{"compound": "ZnMg2N2", "space_group": "I4/mmm", "system": "Al-on-Zn substitution (Al_{Zn})", "method": "r²SCAN with HSE06 band edges", "unpaired electrons (charge +1)": 0.00, "unpaired electrons (charge 0)": 1}
{"compound": "NASICON-type SrZr4P6O24", "system": "N-on-O substitution (N_{O}), Wyckoff site 18f, x = 0.0, y = 0.18, z = 0.09", "method": "HSE06 hybrid DFT", "transition level above valence band (+1/0) [eV]": 1.44, "transition level below conduction band (+1/0) [eV]": 4.97, "transition level above valence band (0/-1) [eV]": 2.67, "transition level below conduction band (0/-1) [eV]": 3.74}